PBEsol run on trigonal AlNbCN (P3m1, trigonal) finished: mean density of states in a window of roughly ±0.4 eV centred on E_F = 0.179 states/eV per atom